PBEsol run on NiAs-type NiBi finished: mean atomic volume = 19.2 Å³/atom
PBE+D3(BJ) run on Ga₃InTe₂Se₂ (P3m1), -4.5% biaxial strain in the (0001) plane, other dimensions held finished: ⟨dNN⟩ = 2.543 Å, shortest Ga nearest-neighbour distance = 2.429 Å, longest Ga bond length in the first coordination shell = 2.606 Å